DFT results

Formula  Space group  System  experiment  Method  Remark  Result
KCa(CO3)F  P-6m2  -  -  r2SCAN meta-GGA  -  powder d 1.61 pm/V; largest d with pump and harmonic polarised alike 2.33 pm/V; Miller ratio 0.682 pm/V
K₂Li₁₄Pb₃O₁₄  Immm  at 300 K  -  r2SCAN meta-GGA  -  lattice thermal conductivity (a) 2.2 W/(m K); lattice thermal conductivity (b) 1.9 W/(m K); lattice thermal conductivity (c) 2.2 W/(m K)
Ba₂Cu₂ThSe₅  C2/m  at 300 K  -  r²SCAN+rVV10  -  cubic forces at classical thermal displacements percent of harmonic 22; four phonon percent of heat carrying phonons scattering 9; tunnelling percent of conductivity 6
KSmF₄  Pnma  at 600 K  -  r2SCAN meta-GGA  -  frequency below which heat is carried (50%) 55 cm-1; frequency below which heat is carried (90%) 147 cm-1
Li₅NbO₅  C2/c  -  -  r2SCAN meta-GGA  -  volume 10.3 Å³/atom
KBOC  R3m  -  -  r2SCAN meta-GGA  -  computed least direct gap 6.11 eV
CaPdSi  P2₁/c  -  -  r2SCAN meta-GGA  -  plasma energy 2.9 eV; root mean square Fermi speed 0.41 ×10⁶ m/s; states of both spins at Fermi level 0.38 per eV per atom; electron phonon coupling lambda 0.53; transport electron phonon coupling 0.52; phonon energy below which half of the transport coupling lies 13 meV
corkite (PbFe₃(PO₄)(SO₄)(OH)₆)  -  -  refractive index 1.93 (corkite, at 589 nm, in the basal plane)  r²SCAN+U and HSE06  -  electronic permittivity 3.51; ionic permittivity 21.8; refractive index 1.87; birefringence 0.011; reflectance below the gap 0.092; electronic polarisability 28.2 Å³ per formula unit
CaMg3Si4O12  C2  electrons  -  r²SCAN with spin–orbit coupling  -  Seebeck coefficient at 900 K (doping 1e+18 per cm³) -539 μV/K; Seebeck coefficient at 900 K (doping 1e+19 per cm³) -343 μV/K; Seebeck coefficient at 900 K (doping 1e+20 per cm³) -160 μV/K
SrCoN₃  C2/m  -  -  r2SCAN meta-GGA  -  highest phonon frequency 1941 cm-1; mean phonon frequency 409 cm-1; Debye temperature of the mean phonon frequency 785 K; widest phonon gap 1055 cm-1; zero point energy 76.1 meV/atom; isochoric specific heat at 298 K 0.498 J/(g K)
NiVAsO6  P-31c  -  -  r²SCAN+U  has imaginary modes; without LO-TO splitting  highest zone-center phonon frequency 745 cm-1
Ba₂Zn₂AsPO  Cm  -  -  r2SCAN meta-GGA  -  rms displacement along one axis at 0 K (Ba) 0.040 Å; rms displacement along one axis at 0 K (Zn) 0.046 Å; rms displacement along one axis at 0 K (As) 0.042 Å; rms displacement along one axis at 0 K (P) 0.052 Å; rms displacement along one axis at 0 K (O) 0.066 Å